DFT results

| crystal | symmetry | system | experiment | functional | remark | result |
|---|---|---|---|---|---|---|
| La2Cu3ZnAl4 | P-4m2 | neutral Zn-on-Cu antisite (4-fold site), 30-atom cell, from the pure elements | - | WC | doubtful: it includes the strain energy of another functional's geometry | formation enthalpy -0.29 eV |
| orthorhombic Fe$_2$Pd$_5$Au | No. 55 | v$_{Au}^{0}$, 32-atom supercell | - | GGA-PBEsol | - | near-Fermi-level density of states (DOS, window half-width ≈ 0.4 eV) 1.008 states/eV per atom; spin polarization ratio near the Fermi energy -60.80 %; total spin moment m$_s$ of the cell 33.23 μ_B; largest atomic spin magnetic moment 3.352 μ_B |
| tetragonal La$_4$Cu$_6$ZnCdSn$_8$ | No. 121 | - | - | PET-MAD-S 1.6 (machine-learned potential) | - | heat of formation -0.49 eV atom⁻¹ |
| monoclinic indium disilicate | No. 12 | Zn$_{In}$, sublattice concentration 1/6 | - | HSE | - | energy of substitution 3.26 eV |
| (1 0 0) tetragonal Al$_5$PSb$_4$ surface | No. 82 | 14.2 Å thin film | - | GGA-PBEsol | - | γ$_{surf}$ 0.99 J/m^2 |
| tetragonal Mg$_2$WPd$_9$ | No. 123 | Pd$_{W}^{0}$, 48-atom cell, chemical potentials of the pure elements | - | PET-OMAD-S (machine-learned potential) | - | formation enthalpy 0.26 eV |
| tetragonal Sc$_3$Pd$_2$Cu | No. 123 | - | - | r²SCAN | - | near-Fermi-level density of states (DOS, window half-width ≈ 0.4 eV) 0.637 states/eV per atom |
| rhodium(III) oxide(II) | - | (1 0 0) surface plane, 14.5 Å thin film | bulk Rh2O3 (III, Pbca): band gap 1.2 eV | GGA-PBEsol | - | calculated lowest direct bandgap 0.486 eV |
| monoclinic lanthanum yttrium sulfide | No. 11 | As$_{S}$ (5-fold site), sublattice concentration 1/24 | - | optB88-vdW | doubtful: differences from other cells or methods may come from unequal k-meshes, smearings or other settings | largest atomic spin magnetic moment 0.273 μ_B |
| monoclinic Rb$_3$As$_2$ | No. 15 | Ba$_{Rb}$ (10-fold site), sublattice concentration 1/18 | - | HSEsol | - | near-Fermi-level density of states (DOS, window half-width ≈ 0.4 eV) 0.675 states/eV per atom |
| WRu4Al3 | I4/mmm | (100) surface, 6.4 Å film | - | GGA-PBEsol | - | near-Fermi-level density of states (DOS, window half-width ≈ 0.2 eV) 0.859 states/eV per atom |
| orthorhombic Sc$_4$Se$_3$S | No. 65 | B$_{Se}$ (site 2 of 2), sublattice concentration 1/12 | - | HSE | - | near-Fermi-level density of states (DOS, window half-width ≈ 0.4 eV) 0.356 states/eV per atom |
| YScO3 | Pnma | - | - | HSE | - | heat of formation -3.72 eV atom⁻¹ |
| monoclinic Ti$_2$V$_2$SiC$_2$ | No. 12 | - | - | r²SCAN | - | near-Fermi-level density of states (DOS, window half-width ≈ 0.4 eV) 0.585 states/eV per atom |
| (1 0 0) tetragonal LaNiCuAl$_2$ surface | No. 129 | 10.6 Å thin film | - | r²SCAN | - | near-Fermi-level density of states (DOS, window half-width ≈ 0.2 eV) 0.754 states/eV per atom |
| tetragonal Hf$_3$Te$_2$ | No. 139 | Mn$_{Hf}$ (10-fold site), sublattice concentration 1/15 | - | rev-vdW-DF2 | - | energy of substitution 1.24 eV |
| SrAu2Cu | R-3m | (10-10) surface, 6.4 Å film | - | r2SCAN+SOC | - | calculated band gap 0.00 eV |
| SiGe2 | C2221 | - | - | GFN1-xTB (tight binding) | - | K$_0$ 60 GPa |
| h-lithium manganese borate | - | Pd$_{Li}$, sublattice concentration 1/6 | - | r²SCAN | not the ground state | energy of substitution 4.87 eV |
| VSCl | C2/m | - | - | rVV10 | without LO-TO splitting | highest-frequency Γ mode without LO–TO splitting 448 cm⁻¹ |
| monoclinic Zr$_2$TiPtS$_8$ | No. 10 | - | - | GFN1-xTB (tight binding) | doubtful: the gap is so narrow that the bands may be inverted | electron effective mass m* 3.58 m_e |
| cubic CaYIr$_4$ | No. 216 | B$_{i}^{0}$, 24-atom supercell | - | GGA-PBEsol | - | near-Fermi-level density of states (DOS, window half-width ≈ 0.4 eV) 0.708 states/eV per atom |
| Mo3WPt8 | C2/m | - | - | EAM (force field) | - | average volume per atom 15.6 Å³/atom |
| V10Ga6C | P-31m | - | - | r²SCAN | - | near-Fermi-level density of states (DOS, window half-width ≈ 0.4 eV) 0.676 states/eV per atom |